DFT results

crystal & space group & functional & remark & excess enthalpy over a mechanical mixture of Cmmm TiCu$_4$Al and Cmmm TiAg$_4$Al [meV atom⁻¹] \\
\hline
TiCu$_3$AgAl & No. 38 & LAK & doubtful: it includes the strain energy of another functional's geometry & 57.83 \\